Within HSE06 hybrid DFT, ordered HgS0.75Se0.25 in #156 is found to have a theoretical VBM–CBM gap of 0.16 eV.

Within r2SCAN meta-GGA, intermetallic W6PtAl in #200 ((001)-plane biaxial strain: +1.5%) is found to have a theoretical VBM–CBM gap of 0.00 eV.